Computed values

* Rb4Hg3Sn3F18 (C2/m, no. 12): HSE06 calculated band gap 3.41 eV